DFT results

- BiSc2AlTe5 in Pm: r2SCAN+rVV10 ρ 5.44 g/cc, energy above the convex hull of competing phases 55 meV per atom, atomisation energy per atom 3.95 eV per atom
- AuBS2 in Cc: DFT (r2SCAN) average volume per atom 16.2 Å³/atom
- MnFe2F8 in Cmmm: r2SCAN+U maximum magnetic moment on an individual atom 4.07 μ_B, saturation magnetization 0.00 T, min(E_non-FM) − EFM -107 meV per magnetic atom
- Rb10MnGa3Al6O20(OH)4 in P1: r2SCAN+rVV10 ρ 3.88 g/cc, energy above the convex hull of competing phases 30 meV per atom, atomisation energy per atom 4.78 eV per atom
- CuFeO(OH)2F in P1: r2SCAN+U+rVV10 rigidity modulus 60 GPa, Young's modulus 156 GPa
- Ca2Fe3IrSi4 in P1: DFT (r2SCAN) maximum magnetic moment on an individual atom 2.36 μ_B, saturation magnetization 0.00 T, absolute value of the spin polarization at EF 0.00 %, min(E_non-FM) − EFM -58 meV per magnetic atom
- Li9Fe10Se12S8 in I-4: r2SCAN+rVV10 (remark: the magnetic order is undecided) maximum magnetic moment on an individual atom 3.44 μ_B, saturation magnetization 0.00 T, absolute value of the spin polarization at EF 3 %, min(E_non-FM) − EFM -445 meV per magnetic atom
- PtSiO4 in P-1: DFT (r2SCAN) formation enthalpy -1.78 eV per atom
- SnMoN in P-1: r2SCAN+rVV10 average volume per atom 19.4 Å³/atom
- CoCrZrO5 in P-1: r2SCAN+U average volume per atom 10.4 Å³/atom
- U2TiC2 in C2/m: DFT (r2SCAN) (remark: the magnetic order is undecided) maximum magnetic moment on an individual atom 0.10 μ_B, saturation magnetization 0.01 T, absolute value of the spin polarization at EF 4 %, min(E_non-FM) − EFM 0.0 meV per magnetic atom
- VCr3Mn in Cmmm: DFT (r2SCAN) ρ 6.63 g/cc, energy above the convex hull of competing phases 13 meV per atom, atomisation energy per atom 3.75 eV per atom, DOS at EF 0.19 per eV per atom
- Hf4Zr3N in I4/mmm: DFT (r2SCAN) ρ 10.29 g/cc, energy above the convex hull of competing phases 99 meV per atom, atomisation energy per atom 6.35 eV per atom, DOS at EF 1.04 per eV per atom
- ScCrTaO7 in P-1: r2SCAN+rVV10 average volume per atom 12.8 Å³/atom
- NaY4Co5C5 in P42/m: DFT (r2SCAN) calculated energy band gap 0.00 eV
- Sc2InN3 in P-3m1: DFT (r2SCAN) ρ 5.80 g/cc, energy above the convex hull of competing phases 67 meV per atom, atomisation energy per atom 5.56 eV per atom
- La4Co5Ir in C2/m: DFT (r2SCAN) formation enthalpy -0.17 eV per atom
- CuHg2AlS4 in I-4: DFT (r2SCAN) formation enthalpy -0.59 eV per atom
- Cr3OsO6F2 in P21212: hybrid DFT (HSE06) calculated energy band gap 1.87 eV
- CaY4Zn5 in P4/mmm: DFT (r2SCAN) bulk modulus K 58 GPa
- FeRe2N3 in P4/mmm, without spin polarization: DFT (r2SCAN) ρ 12.59 g/cc, atomisation energy per atom 5.57 eV per atom, DOS at EF 0.987 per eV per atom
- YRu(BO3)2 in R-3: hybrid DFT (HSE06) calculated direct band gap 2.67 eV
- FeNbO2F4 in C2/c: r2SCAN+U+rVV10 average volume per atom 13.1 Å³/atom
- CoGaGe2 in I4/mmm: DFT (r2SCAN) (remark: the magnetic order is undecided) magnetic moment per atom 0.00 μ_B/atom
- Zr2Nb4Fe7 in R-3m, u: 6.2, double counting: fixed, bands: pbesol, kelvin: 600: PBEsol+DMFT at 600 K with U = 6.2 eV and a fixed double counting magnetic-ion share of the DMFT DOS at the gap edge where that share is smaller (0 if gapless or if a wide band sets the gap) 0.00 %
- K15Si8N12 in P-4m2: the learned potential PET-MAD, at its own relaxed structure and not DFT's MLIP-relaxed volume 33.79 Å³/atom, E_f (MLIP energies, MLIP-relaxed geometries) -0.737 eV per atom, MLIP energy above competing phases (MLIP-relaxed structures) 45 meV per atom
- HfNi4As4 in Pm: r2SCAN+rVV10 average volume per atom 14.4 Å³/atom
- RbTiCdAs2 in Pbcm: DFT (r2SCAN) (remark: the magnetic order is undecided) maximum magnetic moment on an individual atom 0.80 μ_B, saturation magnetization 0.03 T, absolute value of the spin polarization at EF 12 %, min(E_non-FM) − EFM 0.0 meV per magnetic atom
- CaLaCuFeO5 in P4mm: r2SCAN+U rigidity modulus 46 GPa, Young's modulus 122 GPa
- Fe4N in P-4m2: DFT (r2SCAN) magnetic polarization (J = μ_0M) from r2SCAN 0.00 T
- Y4MgFe in F-43m, (211) surface: DFT (r2SCAN) surface energy σ 1.07 J m⁻²
- HfTi2N4 in R-3m: DFT (r2SCAN) ρ 5.74 g/cc, energy above the convex hull of competing phases 133 meV per atom, atomisation energy per atom 6.61 eV per atom